Formula  Space group  Method  Volume [Å³/atom]
BeZnSeS  R3m  r2SCAN+rVV10  18